| Formula | Symmetry | System | Method | Remark | Substitution energy [eV] |
|---|---|---|---|---|---|
| monoclinic Cd2SnSi2O8 | C2/m, no. 12 | O-site S (site 2 of 4), 1 out of 16 | DFT-r2SCAN | - | 3.9 |
| TiSn3S7Te | P3m1 | Se substituting for S (site 2 of 7), 1 in 21 | HSE06+D3(BJ) | - | 0.3 |
| rock-salt TiN | Fm-3m | Ba substituting for Ti, 1 in 27 | SevenNet-l3i5 (machine-learned potential) | - | 8.5 |
| tetragonal Ti2Rh | I4/mmm, no. 139 | Rh-site Mg, 1 out of 9 | DFT-r2SCAN | - | 2.8 |
| Sr5Pb3F | Fmmm | As substituting for Pb (9-fold site), 1 in 12 | PET-OMAD-S (machine-learned potential) | - | -1.2 |
| trigonal CaMgPt2Al2 | P-3m1, no. 164 | Al-site Zn, 1 out of 12 | BEEF-vdW | - | 0.5 |
| monoclinic In2Ga2NSb3 | C2, no. 5 | N-site S, 1 out of 4 | N12 | doubtful: it includes the strain energy of another functional's geometry | -1.2 |
| trigonal SnPtS2Te2 | P3m1, no. 156 | S-site Br (site 1 of 2), 1 out of 8 | r2SCAN+rVV10 | - | -0.1 |
| monoclinic Fe3Co4Ni5 | P2/m, no. 10 | Ni-site Cu (site 1 of 3), 1 out of 10 | MACE-MPA-0 (machine-learned potential) | - | 0.4 |
| C15 TiCo2 | Fd-3m, no. 227 | Ti-site Cd, 1 out of 8 | PET-OMat-S (machine-learned potential) | - | 1.4 |
| Hg5SSeTe3 | Cm | Cl substituting for Te (site 3 of 3), 1 in 9 | rMS-RPBEl | doubtful: it includes the strain energy of another functional's geometry | -0.2 |
| PtBi2Se | R-3m | Cl substituting for Se, 1 in 7 | DFT-PBEsol | doubtful | -0.8 |